First-principles data

Q: What does DD-PBE0 on HSE06 geometries give for a substitutional Mn atom in alpha-germanium (at the measured lattice, charge -1, spin 2, about Cs symmetry, nucleus: Ge with 3 Ge at 2.42 to 2.46 Å and 1 Mn at 2.46 Å, 2.46 Å from the atom with the most spin, mean of 2 alike) (remark: the isotropic part lacks core polarization)?
A: The ⁷³Ge Fermi contact hyperfine interaction is 4.25 MHz and the ⁷³Ge anisotropic hf coupling A_aniso (A∥ = A_iso + 2A_aniso) is 0.50 MHz.

Task: estimate the r2SCAN ΔSCF result for a pair made of a substitutional Be impurity at the Al site and a substitutional Y impurity at the Al site in w-aluminum nitride (charge -1, atom: Be with 4 N at 1.74 to 2.03 Å, part of the defect) (remark: such values missed their lab check, which had only other elements).
Answer: Be 1s binding energy minus that of beryllium substituting for aluminum in charge state -1 -0.04 eV

Task: estimate the rev-vdW-DF2 result for H2 adsorbed on H-precovered Ir(211) with 9.1 H atoms per nm² (simulation cell of 1.09 nm² in the surface plane) (remark: this method missed its lab check on clean surfaces).
Answer: E_ads (negative if bound) -0.07 eV

Task: estimate the LAK on r2SCAN geometries result for a Zn atom (bonded to 3 O and 1 H; to 4 O without the defect; 1.68 Å from the defect) at interstitial H (charge -1; as H on metal; nearest metals Zn at 1.7 Å, Zn at 1.7 Å, Zn at 2.6 Å, In at 2.6 Å and In at 3.3 Å) in amorphous ternary oxide containing indium and zinc in a mole ratio of 1 to 5 (remark: such values missed their lab check; a learned potential made the glass; usually not the lowest form at this charge).
Answer: zinc-67 quadrupolar coupling C_Q 10.4 MHz

Task: estimate the HSE06 (partly with r2SCAN force constants) + T-matrix and Boltzmann transport result for an interstitial As atom in wurtzite beryllium oxide (q = +3, defect density 1×10²⁰ cm⁻³, without phonon-carrier scattering) (remark: the same calculation in r2SCAN missed its lab check on dopants that give free carriers; the defect's scattering is probably a little low).
Answer: avg. phonon-defect relaxation rate 1/τ_def (f = 3 THz) 15 ns⁻¹, avg. phonon-defect relaxation rate 1/τ_def (f = 4 THz) 210 ns⁻¹, avg. phonon-defect relaxation rate 1/τ_def (f = 6 THz) 240 ns⁻¹, avg. phonon-defect relaxation rate 1/τ_def (f = 8 THz) 250 ns⁻¹, avg. phonon-defect relaxation rate 1/τ_def (f = 12 THz) 260 ns⁻¹ and avg. phonon-defect relaxation rate 1/τ_def (f = 16 THz) 310 ns⁻¹

Q: What does r2SCAN+rVV10 give for the etch step F2(g) → F (on the site's neighbour Si) + F (on the site's neighbour Si), with the surface's Si-Si and Si-Si parted (the first reaction of F2 near the C-Si back bond of (*Si)2(*SiH)CH; C in place of the reacting Si atom) on H-terminated Si(100)-(2×1) (one H per dimer atom) (periodic slab with a lateral area of 1.18 nm²)?
A: The zero-point term in the energy of reaction, referenced to the separated reactants is 0.05 eV.

Q: What does rev-vdW-DF2 give for the band of the bend of OH bonded to Si (mixed with the Si-O stretch of OH bonded to Si; motion of the slab's own bonds; the higher in wavenumber of 2 such; one mode per cell) at the reacting site after the step O-HfCl3* + iPrOH → O-HfCl2(OiPr)* + HCl (earlier: HfCl4 binds at O-H and loses Cl as HCl) on hydroxylated (101) face of α-cristobalite SiO2 with 4.9 OH nm⁻² present as single silanols (lateral cell size 1.6 nm²) (remark: such values missed their lab check in r2SCAN+rVV10; the product may have lower forms)?
A: The harmonic wavenumber is 966 cm⁻¹.

Q: What does r2SCAN + T-matrix and Boltzmann transport give for a substitutional Ga impurity at the Sn site in rutile tin dioxide [P4_2/mnm] (q = +1, defect density 1×10²⁰ cm⁻³, without phonon-carrier scattering, orientational average) (remark: this method missed its lab check on dopants that give free carriers)?
A: The LTC at 300 K with the defect modelled solely by its mass difference ΔM is 44.0 W/m·K.

Task: estimate the optB88-vdW//rev-vdW-DF2 result for Ru(Me-amd)2(CO) adsorbed on Al/Ru-terminated RuAl(110) (Me-amd: N,N'-dimethylacetamidinate) (remark: the same calculation in rev-vdW-DF2 missed its lab check).
Answer: formation energy referenced to solid Ru and gas-phase CH4, NH3, H2O and H2 7.41 eV

Task: estimate the transition-state theory on r2SCAN+rVV10 with RPBE's prefactor result for a single Ir adatom at an A step (with a square microfacet) of fcc Co(111) (remark: this method missed its lab check on barriers; only a scale, as the barrier is under 3 kT).
Answer: terrace diffusion hop rate per path at 25 °C 4e+11 s⁻¹, terrace diffusion hop rate per path at 100 °C 5.4e+11 s⁻¹, terrace diffusion hop rate per path at 250 °C 7.8e+11 s⁻¹ and terrace diffusion hop rate per path at 400 °C 9.4e+11 s⁻¹

Q: What does PBEsol at r2SCAN's lattice give for a pair made of an O vacancy and an interstitial H atom in tetragonal germanium dioxide (charge +1, C2v symmetry, local vibrational mode: the 3rd highest of 3) (remark: the H fills the vacancy)?
A: The harmonic wavenumber is 873 cm⁻¹.

Task: estimate the PBEsol on r2SCAN+rVV10 geometries result for a shorted capacitor of wurtzite Al0.67Sc0.33N (0001) between Nb(111) electrodes (8 cation planes thick, ordered alloy with zigzag chains of the rarer cation, bcc Nb strained to fit the film, abrupt single-domain model) (remark: the same calculation in HSE06 missed its lab check; the electrode is strained by up to 5.3%).
Answer: n-type SBH (polarization away from the interface) 0.87 eV, Φ_n (P pointing toward the interface) 0.66 eV, E_F − E_V at the interface that the polarisation points away from 1.92 eV and hole Schottky barrier height with polarization pointing toward the interface 2.14 eV

Q: What does HSE06 on r2SCAN geometries give for a Zn atom (bonded to 4 O; 2.95 Å from the defect) at an O vacancy with one H 3.7 Å away (charge -1; as H on metal; the missing O was bonded to 4 Zn; the metals nearest to the vacant site are Zn at 1.3 Å, Zn at 1.7 Å, Zn at 1.7 Å, Zn at 2.8 Å and In at 3.3 Å) in amorphous In-Zn oxide (In:Zn = 1:3) (remark: such values missed their lab check; a learned potential made the glass; it may ionize in a larger cell; metals trap two of the electrons, and in HSE06 such forms are almost never as stable as charge +1; includes a lasting rearrangement of the glass; the sign means little, as η is near 1)?
A: The zinc-67 quadrupolar coupling C_Q is -10.6 MHz.

Q: What does DD-PBE0 on HSE06 geometries give for a pair made of a substitutional O impurity at the N site and a substitutional O impurity at the N site in hexagonal boron nitride (charge state -1, total spin S = 1/2, near-C1 symmetry, experimental lattice constants)?
A: The total net spin on boron atoms is 0.83 electrons, the total net spin on nitrogen atoms is 0.08 electrons and the total net spin on oxygen atoms is 0.09 electrons.

Q: What does r2SCAN+rVV10 give for 4H-SiC(000-1) with one H on each top C atom, after adsorbing 12.2 H per nm² (lateral cell area of 0.98 nm²) (remark: a rebuilt layer, which a real surface needn't reach; on the hexagonally stacked one of this polytype's two terraces)?
A: The total number of ruptured back bonds in the cell is 6.

Q: What does r2SCAN give for a Zn atom (bonded to 4 O; 3.93 Å from the defect) at interstitial H (charge +1; as a hydroxyl; nearest metals In at 2.4 Å, In at 2.4 Å, Ga at 2.4 Å, Zn at 2.6 Å and Zn at 3.2 Å) in a-In–Ga–Zn–O with cation ratio In:Ga:Zn = 3:1:2 (remark: not checked against measurements; a learned potential made the glass; without the cell's charged background, about 0.2 eV higher per unit of positive charge; with the core hole its sign may differ)?
A: The initial-state ΔBE(Zn 1s) vs. the Zn mean in the defect-free film is 0.30 eV and the initial-state ΔBE(Zn 1s) vs. the same atom without the defect is 0.04 eV.